{"formula": "amorphous SiO2 after drying, with exposed, strained Si and a free OH coverage of 1.4 per nm²", "case": "reaction SiHCl3 → SiHCl2* + Cl* (opening one of the surface's Si-O bonds), 1.45 nm² cell, gas at 10 Pa", "xc": "transition-state theory on r²SCAN+rVV10", "remark": "this method missed its lab check on sticking probabilities; one patch of a glass that a learned potential made; the slab has a lower form", "Arrhenius activation energy of the reaction from the adsorbed state (250 °C) [eV]": 0.34, "log10 of the prefactor of the reaction from the adsorbed state in s⁻¹ (250 °C)": 11.5, "log10 of the rate constant of the reaction from the adsorbed state in s⁻¹ (250 °C)": 8.3, "log10 of the reverse rate constant in s⁻¹ (250 °C)": 1.3, "log10 of the forward rate per site in s⁻¹, ignoring the reverse reaction (250 °C)": 1.0}
{"formula": "amorphous Si3N4 with surface densities of 4.3 NH2 and 4.3 NH per nm²", "case": "reaction N-H* + Ru(EtCp)(dmpd) → N-Ru(dmpd)* + EtCpH (Ru(EtCp)(dmpd) = (2,4-dimethylpentadienyl)(ethylcyclopentadienyl)ruthenium) at a full inhibitor layer of acetic acid (bound by AcOH + NH2* → C2H3O2* + NH3; 4.3 per nm²), less one molecule per cell,, 1.16 nm² cell, gas at 10 Pa", "xc": "transition-state theory on r²SCAN+rVV10", "remark": "not checked against measurements; a spectator ligand has slipped on or left its metal; its edge-sharing tetrahedra may be unusually reactive; one patch of a glass that a learned potential made; the slab has a lower form; with estimated vibrations", "Arrhenius activation energy of the reaction from the adsorbed state (250 °C) [eV]": 2.96, "log10 of the prefactor of the reaction from the adsorbed state in s⁻¹ (250 °C)": 12.4, "log10 of the rate constant of the reaction from the adsorbed state in s⁻¹ (250 °C)": -16.1, "log10 of the reverse rate constant in s⁻¹ (250 °C)": 8.6, "log10 of the reaction probability per collision (250 °C)": -26.4}
{"formula": "clean Ru(0001) surface", "case": "reaction MoCl5 → MoCl4* + Cl* at a full inhibitor layer of bis(dimethylamino)dimethylsilane (bound by SiMe2(NMe2)2 → SiC6H17N2* + ½ H2; 1.9 per nm²), less one molecule per cell,, 1.57 nm² cell, gas at 10 Pa", "xc": "transition-state theory on optB88-vdW//r²SCAN+rVV10", "remark": "not checked against measurements; with estimated vibrations", "Arrhenius activation energy of the reaction from the adsorbed state (400 °C) [eV]": 0.13, "log10 of the rate constant of the reaction from the adsorbed state in s⁻¹ (400 °C)": 12.2, "log10 of the reverse rate constant in s⁻¹ (400 °C)": 10.0, "log10 of the forward rate per site in s⁻¹, ignoring the reverse reaction (400 °C)": 4.1}